DFT results

B2GP-PLYP-D3(BJ)//ωB97X-D3(BJ) predicts that the gas-phase dissociative ionization e⁻ + SnMe(NH2)2 → Sn(NH2)2 + CH3⁺ + 2 e⁻ (remark: not checked against measurements) has a thermochemical threshold Eth(0 K) of 10.53 eV. ωB97M-V//ωB97X-D3(BJ) gives the gas-phase DI channel e⁻ + IrOBr₄ → 2e⁻ + IrBr₄⁺ + O (remark: not checked against measurements) a thermochemical threshold Eth(0 K) of 11.78 eV. PBE0-D3(BJ)//ωB97X-D3(BJ) predicts that the gas-phase ion-pair formation e⁻ + nHexNH2 → CH3CH2CH2CH2CH2CH2⁺ (rearranged) + NH2⁻ + e⁻ (parent molecule: hexylamine) (remark: not checked against measurements) has a thermochemical threshold Eth(0 K) of 9.79 eV. CCSD(T)//ωB97X-D3(BJ) gives the reaction Cr(PF₃)(g) + e⁻ → Cr⁻(g) + PF₃(g) (remark: not checked against measurements) a thermochemical threshold Eth(0 K) of -0.59 eV. CCSD(T)//ωB97X-D3(BJ) gives the gas-phase dissociative ionization e⁻ + c-C3H6 → C3H5⁺ (SMILES [CH]1CC1) (rearranged) + H + 2 e⁻ (parent molecule: cyclopropane) a thermochemical threshold Eth(0 K) of 11.42 eV. ωB97M-V//ωB97X-D3(BJ) gives the gas-phase dissociative electron attachment e⁻ + C6F12O → (CF3)2CFCO⁻ (as loosely held pieces) + C2F5 (parent molecule: perfluoro(2-methyl-3-pentanone)) (remark: not checked against measurements) a thermochemical threshold Eth(0 K) of 0.69 eV. ωB97M-V//ωB97X-D3(BJ) gives the gas-phase ion-pair formation e⁻ + Ge(SH)3 → Ge(SH)2⁺ + SH⁻ + e⁻ (remark: not checked against measurements) a thermochemical threshold Eth(0 K) of 7.98 eV. CCSD(T)//ωB97X-D3(BJ) predicts that the Co(CO)(OH₂)⁺ + NO⁻ channel in the electron-impact ion-pair dissociation of gas-phase Co(CO)(NO)(OH₂) (remark: not checked against measurements; some of this molecule's thresholds have a large triples correction) has a thermochemical threshold Eth(0 K) of 8.03 eV.